First-principles data

With r2SCAN meta-GGA, we obtain for Ga8As7P (space group F-43m) a mean static permittivity of 13.2, a mean polar phonon of 37 meV and a mean phonon of 24 meV.

With r2SCAN+rVV10 and r2SCAN, we obtain for BiMg2BaSb (space group P3m1) a strongest infrared line of 202 cm-1, a strongest infrared line's intensity of 722 km/mol, a total infrared intensity of 1239 km/mol and a highest polar longitudinal frequency of 256 cm-1.